DFT results

Calculations on platinum at the gallium position (Pt_Ga) in zinc blende GaAs (defect charge of +1) with r²SCAN (remark: rough, as its electronic state depends on the k-points; rough, as its distortion may be an artifact of one k-point) yield a Pt off-centering distance d_off of 0.15 Å.